Simulation summary

| compound | symmetry | functional | result |
|---|---|---|---|
| Mg2BaCl6 | P-31m | HSE06 | calculated smallest direct band-gap energy Eg,dir 6.91 eV; calculated electronic band gap Eg with SOC included 6.85 eV |
| V2Al4O9 | P-3c1 | r²SCAN+U | calculated smallest direct band-gap energy Eg,dir 1.12 eV |
| W2VCrO8 | Cmmm | r²SCAN+U | calculated smallest direct band-gap energy Eg,dir 0.70 eV |
| GaRb3F6 | Fm-3m | HSE06 | calculated smallest direct band-gap energy Eg,dir 8.17 eV |
| SbSiSe | C2/m | HSE06 | calculated smallest direct band-gap energy Eg,dir 1.57 eV; calculated electronic band gap Eg with SOC included 1.08 eV |
| CuNaO2 | Cmcm | r²SCAN+U | calculated smallest direct band-gap energy Eg,dir 1.38 eV |
| AgAsO3 | C2/m | r2SCAN | calculated smallest direct band-gap energy Eg,dir 0.87 eV |
| GaSr3N3 | P63/m | HSE06 | calculated smallest direct band-gap energy Eg,dir 1.53 eV |
| ordered AgIn0.5Al0.5Se2 | I-4 | HSE06 | calculated smallest direct band-gap energy Eg,dir 1.58 eV; calculated electronic band gap Eg with SOC included 1.52 eV |
| GdNa3Cl6 | R-3 | HSE06 | calculated smallest direct band-gap energy Eg,dir 6.65 eV |
| LiK2BO3 | C2 | HSE06 | calculated smallest direct band-gap energy Eg,dir 5.54 eV |
| RbSrBO3 | P213 | HSE06 | calculated smallest direct band-gap energy Eg,dir 4.72 eV; calculated electronic band gap Eg with SOC included 4.72 eV |